Simulation summary

clean α-Al2O3(1-102) surface, ordered monolayer of the carboxylic acid C13H26O2 (R-COOH → RCOO* + H*, R = dodecyl, H* on a surface anion) by rev-vdW-DF2 (remark: not checked against measurements; a small difference, which magnifies errors) -> reaction energy per additional molecule as coverage goes from 2.74 to 4.11 nm⁻² (negative if favourable) -4.2 eV
bare tetragonal W2N(001), of the β-Mo2N type, ordered monolayer of the carboxylic acid C19H38O2 (R-COOH → RCOO* + ½ H2, R = octadecyl) by BEEF-vdW on rev-vdW-DF2 geometries (remark: not checked against measurements; the uncoated surface has a lower, rebuilt form; a small difference, which magnifies errors) -> reaction energy per additional molecule as coverage goes from 3.64 to 5.46 nm⁻² (negative if favourable) -2.8 eV
bare Pt(111) surface, ordered monolayer of the carboxylic acid C7H5F9O2 (R-COOH → RCOO* + ½ H2, R = 1H,1H,2H,2H-perfluorohexyl) by rev-vdW-DF2 (remark: not checked against measurements; a small difference, which magnifies errors) -> reaction energy per additional molecule as coverage goes from 2.50 to 3.00 nm⁻² (negative if favourable) -0.6 eV, reaction energy per additional molecule as coverage goes from 3.00 to 3.75 nm⁻² (negative if favourable) -0.4 eV
bare Cu(100), ordered monolayer of the phosphonic acid C6H2F5O3P (R-PO(OH)2 → RPO3H* + ½ H2, R = pentafluorophenyl) by rev-vdW-DF2 (remark: not checked against measurements; a small difference, which magnifies errors) -> reaction energy per additional molecule as coverage goes from 2.63 to 3.16 nm⁻² (negative if favourable) -2.6 eV, reaction energy per additional molecule as coverage goes from 3.16 to 3.94 nm⁻² (negative if favourable) -2.5 eV
bare Ta(110) surface, ordered monolayer of C6H6O (R-OH → RO* + ½ H2, R = phenyl) by BEEF-vdW on rev-vdW-DF2 geometries (remark: not checked against measurements; a small difference, which magnifies errors; at one density or more, a ring has leant over, and binds through its carbons) -> reaction energy per additional molecule as coverage goes from 3.72 to 4.35 nm⁻² (negative if favourable) -0.6 eV, reaction energy per additional molecule as coverage goes from 4.35 to 5.21 nm⁻² (negative if favourable) -1.0 eV
adsorbate-free MgO(100), ordered monolayer of the phosphonic acid C8H19O3P (R-PO(OH)2 → RPO3H* + H*, R = octyl, H* on a surface anion) by r2SCAN+rVV10 on rev-vdW-DF2 geometries (remark: not checked against measurements; a small difference, which magnifies errors) -> reaction energy per additional molecule as coverage goes from 3.25 to 3.79 nm⁻² (negative if favourable) -3.1 eV
bare TiO2(110) in the rutile structure, ordered monolayer of the carboxylic acid C11H5F17O2 (R-COOH → RCOO* + H*, R = 1H,1H,2H,2H-perfluorodecyl, H* on a surface anion) by rev-vdW-DF2 (remark: not checked against measurements; sensitive to the slab's thickness; a small difference, which magnifies errors; at one density or more, protons moved, so the layer isn't quite the equation's product) -> reaction energy per additional molecule as coverage goes from 2.61 to 3.49 nm⁻² (negative if favourable) -1.6 eV
bare Al(111) surface, ordered monolayer of the carboxylic acid C19H38O2 (R-COOH → RCOO* + ½ H2, R = octadecyl) by optB88-vdW on rev-vdW-DF2 geometries (remark: not checked against measurements; a thicker slab binds a little more weakly; a small difference, which magnifies errors) -> reaction energy per additional molecule as coverage goes from 3.63 to 4.15 nm⁻² (negative if favourable) -4.8 eV, reaction energy per additional molecule as coverage goes from 4.15 to 4.84 nm⁻² (negative if favourable) -3.4 eV